Calculated properties

We ran PBEsol+D3(BJ) on C2H8NO2P [P21/c] (remark: doubtful: it includes the strain energy of another functional's geometry) and found that its formation energy per atom is -0.7 eV per atom.
We ran DFT (PBEsol) on Zr4N [Cmce] and found that its V/N is 19 Å3/atom.